Task: estimate the HSE06 result for Mg3Pb4S7 (R-3m) (+1.5% shear strain between [1-100] and [0001]).
Answer: ⟨d_NN⟩ 2.793 angstrom, minimum distance from Pb to its nearest neighbors 2.916 angstrom and distance from Pb to its farthest first-shell neighbor 2.969 angstrom